Within HSE06, a neutral Pt vacancy (V_Pt) (site 1 of 3) in La4Pt3Zn [Pmm2, orthorhombic] (vs. pure elements, 32 atoms/cell) (remark: doubtful: it includes the strain energy of another functional's geometry) is found to have an E_form of 2.4 eV.

Within PBEsol, neutral Zn on the Si site (Zn_Si) in Ni9ZnSi2 [P4/mmm, tetragonal] (vs. pure elements, 48 atoms/cell) is found to have an E_form of 1.6 eV.

Within r2SCAN+D3(BJ)+SOC, neutral S on the Se site (S_Se) in GaAlSeS [P3m1, trigonal] (vs. pure elements, 36 atoms/cell) (remark: doubtful: it includes the strain energy of another functional's geometry) is found to have an E_form of -0.4 eV.

Within r2SCAN, a neutral Ti vacancy in Sr4TaTi3O12 [Im-3m] (40-atom cell, from the pure elements) is found to have an E_form of 11.1 eV.

Within PET-MAD-S 1.6 (machine-learned potential), neutral C at an interstitial site (C_i) in Ba2Rh [P-3m1, trigonal] (36-atom supercell, Ba-rich conditions) is found to have an E_form of 0.9 eV.

Within PBEsol, a neutral Sr vacancy (V_Sr) (site 1 of 2) in Sr3GeSe4 [Pmn21, orthorhombic] (vs. pure elements, 32 atoms/cell) is found to have an E_form of 4.7 eV.

A neutral Sr vacancy (V_Sr) in ordered Ba0.5Sr0.5Ge [Pmc21, orthorhombic] (vs. pure elements, 32 atoms/cell) was studied in rev-vdW-DF2 (remark: doubtful: it includes the strain energy of another functional's geometry), where its E_form equals 2.0 eV.

Within rev-vdW-DF2, a neutral Nb vacancy (V_Nb) in NbPtGe [P-6m2, hexagonal] (vs. pure elements, 36 atoms/cell) (remark: doubtful: it includes the strain energy of another functional's geometry) is found to have an E_form of 0.4 eV.

Within r2SCAN+D3(BJ), a neutral In vacancy (V_In) (site 3 of 8) in ordered InP0.625As0.375 [P3m1, trigonal] (vs. pure elements, 48 atoms/cell) (remark: doubtful: it includes the strain energy of another functional's geometry) is found to have an E_form of 4.1 eV.

A neutral Rh vacancy in CaRhCu4 [F-43m] (24-atom cell, from the pure elements) was studied in r2SCAN, where its E_form equals 0.9 eV.

Within PBEsol, a neutral W vacancy (next to 7 Ta and 1 W) in Ta13W3 [Amm2] (32-atom cell, W-rich) is found to have an E_form of 3.3 eV.

Within HSE06, a neutral Cl interstitial in TlHgInCl6 [P312] (27-atom cell, from the pure elements) (remark: doubtful: it includes the strain energy of another functional's geometry) is found to have an E_form of 1.1 eV.

Neutral Se on the Te site (Se_Te) (site 4 of 5) in InSb3SeTe5 [R3m, rhombohedral] (vs. pure elements, 40 atoms/cell) was studied in HSE06+D3(BJ) (remark: doubtful: it includes the strain energy of another functional's geometry), where its E_form equals 0.0 eV.

A neutral N vacancy (V_N) (next to 3 Ge and 1 Sn) in SnGe4SiN8 [F-43m, cubic] (vs. pure elements, 28 atoms/cell) was studied in r2SCAN, where its E_form equals 2.1 eV.

A neutral Te vacancy (V_Te) (site 1 of 3) in Sb2STe2 [P-1, triclinic] (vs. pure elements, 30 atoms/cell) was studied in r2SCAN (remark: doubtful: it includes the strain energy of another functional's geometry), where its E_form equals 1.1 eV.

Within r2SCAN+D3(BJ)-ATM+SOC, a neutral Zr vacancy (Vac_Zr) in Zr2V3W [R-3m, rhombohedral] (vs. pure elements, 24 atoms/cell) (remark: doubtful: it includes the strain energy of another functional's geometry) is found to have an E_form of 5.1 eV.

Neutral Li at an interstitial site (Li_i) in SnGe3S2Se2 [Cm, monoclinic] (vs. pure elements, 32 atoms/cell) was studied in MACE-MPA-0 (machine-learned potential) (remark: doubtful: it includes the strain energy of another functional's geometry), where its E_form equals -0.9 eV.

Within HSE06, a neutral C vacancy (site 3 of 7) in Hf3Nb3TiC7 [Cm] (42-atom cell, from the pure elements) (remark: doubtful: it includes the strain energy of another functional's geometry) is found to have an E_form of 0.1 eV.

A neutral native Te interstitial (Te_i) in Sb6SSe3Te5 [P1, triclinic] (vs. pure elements, 30 atoms/cell) was studied in HSE06+D3(BJ) (remark: doubtful: it includes the strain energy of another functional's geometry), where its E_form equals 0.9 eV.

Neutral C at an interstitial site (C_i) in IrCu7 [Fm-3m, cubic] (32-atom supercell, Cu-rich conditions) was studied in PET-MAD-S 1.6 (machine-learned potential), where its E_form equals 1.5 eV.

A neutral Te vacancy (V_Te) (next to 4 Zn) in MgZn2Se2Te [P3m1, trigonal] (vs. pure elements, 48 atoms/cell) was studied in r2SCAN+SOC (remark: doubtful: it includes the strain energy of another functional's geometry), where its E_form equals 3.2 eV.

Within rev-vdW-DF2, a neutral native Br interstitial (Br_i) in NiTcBr6 [P-31m, trigonal] (vs. pure elements, 24 atoms/cell) is found to have an E_form of 1.0 eV.

Neutral Al on the Ti site (Al_Ti) in TiW2Mo4Al [R-3m, rhombohedral] (vs. pure elements, 32 atoms/cell) was studied in MACE-MPA-0 (machine-learned potential), where its E_form equals 0.6 eV.

A neutral Zr vacancy (V_Zr) in MgSc2ZrO [P4/mmm, tetragonal] (vs. pure elements, 40 atoms/cell) was studied in SevenNet-0 (machine-learned potential), where its E_form equals 0.8 eV.